Zn and W co-doped wurtzite AlN (12.5% and 4.17% of cation sites, respectively), zero stress, one Al40Zn6W2N48 special quasirandom structure (SQS); PBEsol; low-frequency dielectric constant for E ⊥ c, clamped cell: 9.58; κ_33 (static, fixed strain): 12.03
gas-phase reaction SiH3N(C(CH3)(NCH(CH3)2))(CH(CH3)2) → HiPr-amd + SiH2, HiPr-amd: N,N'-diisopropylacetamidine; ωB97M(2)//PBE0-D3(BJ) (remark: not checked against measurements); molar reaction enthalpy at 298 K: 269.4 kJ/mol